Simulation summary

(110) zinc-blende TaC surface, slab thickness = 6.8 Å; SevenNet-l3i5 (machine-learned potential); surface energy 1.8 J/m² [measured: TaC (phase not stated): mean surface energy 1.29 J/m² (1373 K)]